At the rev-vdW-DF2 level, Ir(acac)(CO)₂* → Ir(CH₃C(O)CC(CH₃)O)(CO)₂* + H* on Ir(111) with 5.6 preadsorbed NH per nm² (1.61 nm² cell, acac: acetylacetonate) (remark: the layer has a lower arrangement that the search missed; the barrier may be far too high, as the path may not begin at the reactant's lowest pose; the layer rearranges into a higher form than its reference, and a lower one may exist; the search may have missed a lower arrangement of the layer) shows a C-H distance in the transition state (breaking bond) of 1.47 Å, a magnitude of the transition state's imaginary frequency (rigid slab) of 656 cm-1, a net Bader charge on the adsorbate in the transition state of -0.57 e and a zero-point correction to the forward barrier of -0.18 eV.